Calculated properties

4-atom Mg cluster on bare β-Si3N4(0001), most stable structure located, not reacted with the substrate by r2SCAN+rVV10 (remark: this method missed its lab check; the surface is metastable, as it has a lower form) -> energy per atom above the bulk-metal reference -1.63 eV, cohesive energy per atom of the adsorbed cluster, including its bonding to the surface, vs. free atoms (positive = bound) 3.45 eV, energy required to break up into separate 2- and 2-atom clusters on the surface -0.23 eV
a free-standing (011) film of 8 cation layers cut from non-polar orthorhombic (Pbcn) HfO2, indexed on a 4.9 × 5.7 × 5.2 Å cell, with 2 H2O taken up on each face per 38 Å² cell by r2SCAN+rVV10 (remark: not checked against measurements) -> surface stress σs parallel to the 4.90 Å side of the cell (+ tensile, − compressive) -0.85 N/m, τ⊥ (surface stress normal to the 4.90 Å cell edge, tension positive) -0.06 N/m, shear surface stress along the 4.90 Å cell edge (absolute value) 0.00 N/m
a Ga vacancy near the interface of SiO2 on the polar faces of GaN, 6.0 Å into the GaN from interface 1, the Ga face, (0001), of GaN against SiO2, at a site bonded to 4 N by HISS (remark: one site in one model; the same calculation in HSE06 missed its lab check) -> thermodynamic charge transition level ε(0/-1) referenced to the GaN valence band maximum 1.65 eV
the aqueous cleavage of the Y-O bond of YCl2(H2O)-OY(OH)2(H2O) (a cluster model of Y2O3) by H3PO4, 3 further explicit waters, etchant at 1 mol/L, a path on which the metal first binds the new group by ωB97M-V/C-PCM//B3LYP-D4 (remark: this method missed its lab check; includes the metal's uptake of water; the metal may hold too few waters; forms with a further bridge, which can be much lower, were left out) -> Gibbs free energy of TS2 (Y–O bond formation) relative to the separated reactants at 25 °C -221.7 kJ mol⁻¹, ΔG(separated reactants → Int2) at 25 °C, with the bond still intact and a new ligand other than water on the metal -251.4 kJ mol⁻¹, Gibbs free energy of TS3 (H transfer) relative to the separated reactants at 25 °C -176.8 kJ mol⁻¹
TiC [Fm-3m], interstitial Cl, most stable site, Cl taken from HCl with release of H2 by PBEsol on rescaled r2SCAN geometries (remark: not checked against measurements; the lowest interstitial has a host atom off its site, which may take a high barrier to reach) -> E_sol (no ZPE) 4.26 eV, energy of dissolution (r2SCAN ZPVE included) 4.28 eV
gaseous Si3H8, name: trisilane by G0W0@ωB97X-D3(BJ)//ωB97X-D3(BJ) -> vertical ionization energy from occupied level 7 (counted from the HOMO, degenerate levels as one) 16.5 eV, vertical ionization energy from occupied level 8 (counted from the HOMO, degenerate levels as one) 17.9 eV, vertical ionization energy from occupied level 9 (counted from the HOMO, degenerate levels as one) 19.0 eV
elementary step MoOCl4* → MoOCl3* + Cl* on B-covered Mo(321) with 16.2 preadsorbed B atoms per nm², 1.11 nm² surface supercell by r2SCAN+rVV10//rev-vdW-DF2 (remark: the same calculation in rev-vdW-DF2 missed its lab check on clean surfaces' barriers; it may split as it lands; the search may have missed a lower arrangement of the layer) -> reaction barrier measured from the adsorbed reactant 0.00 eV
a-GaZnO (Ga:Zn = 2:1), H atom (of a hydroxyl; nearest O at 0.979 and 1.99 Å; its O has Ga at 1.89 Å (which has 4 O), Ga at 2.14 Å (5 O)) at interstitial H (charge +1; as a hydroxyl; nearest metals Ga at 2.3 Å, Ga at 2.6 Å, Ga at 2.7 Å, Ga at 3.1 Å and Ga at 3.3 Å) by HSE06 on r2SCAN geometries (remark: such values missed their lab check, which had only other elements; a learned potential made the glass; includes a lasting rearrangement of the glass) -> quadrupolar coupling C_Q(²H) 0.257 MHz, η (EFG) 0.09
2H-WSe2 (P63/mmc) with Cl on 1% of the Se sites (3.2×10²⁰ cm⁻³), bulk layered crystal, periodic array of neutral dopants, at the undoped r2SCAN+rVV10 lattice, no spin-orbit coupling by r2SCAN on r2SCAN+rVV10 geometries (remark: not checked against measurements) -> doping-induced valence band edge shift (aligned at the host cores) -0.014 eV, spectral weight PKm(k) of the valence band edge state 99 %, chlorine character of the valence band edge 0.1 %, ΔEC on doping (host-core aligned) -0.040 eV, unfolded spectral weight of the conduction band minimum 94 %, projection of the CBM state onto Cl 1.5 %
gallium nitride (GaN), defect pair of the F interstitial and P at the N position, charge -1, Cs symmetry, local vibrational mode: the 7th highest of 9, in a phonon gap by r²SCAN (remark: its lab check passed, but had no case like this; the structure may be metastable in r2SCAN) -> harmonic vibrational frequency 427 cm^-1
corundum (alumina), defect pair of Zr at the Al position and C at the Al position, charge +1, spin 1/2, about C3 symmetry, nucleus: Al with 6 O at 1.84 to 1.96 Å, 2.96 Å from the atom with the most spin, mean of 3 alike by PBEsol on HSE06 geometries (remark: this charge is never the stable one) -> ²⁷Al quadrupolar coupling constant 5.33 MHz, spin-up minus spin-down electron count in the atom's Voronoi cell 0.003 electrons
silicon (Si), defect pair of the vanadium interstitial and a substitutional Au atom, charge +2, spin 1, about C2v symmetry, nucleus: Si with 4 Si at 2.35 to 2.36 Å, 4.8 Å from the atom with the most spin, mean of 2 alike by PBEsol on HSE06 geometries -> spin-up minus spin-down electron count in the atom's Voronoi cell 0.006 electrons
BP (F-43m) with Ge on 3.12% of the B sites (1.3×10²¹ cm⁻³), periodic array of neutral dopants, at the undoped r2SCAN lattice, no spin-orbit coupling by TASK on r2SCAN geometries (remark: the same calculation in HSE06 missed its lab check) -> Fermi level relative to the valence band maximum 1.667 eV, optical m* for n-type carriers 0.383 m_e, ωp (unscreened) 2.20 eV
amorphous In-Ga-Zn oxide (In:Ga:Zn = 1:4:1), O atom (bonded to 1 In and 2 Ga at 1.85 to 2.20 Å), defect-free, quenched sample 3 by r²SCAN (remark: such values missed their lab check; a learned potential made the glass) -> nuclear quadrupole coupling constant C_Q of ¹⁷O 5.54 MHz, η (EFG) 0.48
a-GaZnO (Ga:Zn = 1:1), Zn atom (bonded to 4 O; 3.49 Å from the defect) at an O vacancy holding one H (charge +1; as H on metal; the missing O was bonded to 2 Ga and 1 Zn; nearest metals Ga at 1.6 Å, Ga at 2.0 Å, Zn at 2.5 Å, Zn at 3.1 Å and Zn at 3.3 Å) by LAK on r2SCAN geometries (remark: such values missed their lab check; a learned potential made the glass; the sign means little, as η is near 1) -> ⁶⁷Zn NMR quadrupolar coupling parameter C_Q -18.8 MHz
reactant complex for gas-phase abstraction from Hf(CH3O)4 by atomic oxygen to give Hf(CH3O)3(HCHO) and OH, triplet state by ωB97X-D3(BJ) -> integrated spin density on the atoms of reactant 1 0.43